Formula; Theory; Remark; d_min(Al_ads-Al_surf) [Å]; Shortest H–Sc bond length between adsorbate and surface [Å]; Shortest H–Al bond length between adsorbate and surface [Å]; Longest Al-H bond length in the adsorbate [Å]; Length of the Al–I bond in the adsorbed state [Å]
AlH₃I on the mixed aluminum/scandium-terminated Al₃Sc (111) surface; rev-vdW-DF2; "a pose with a barely broken bond is lower; some starts fell apart, so it may be short-lived"; 2.52; 2.12; 1.78; 2.02; 2.51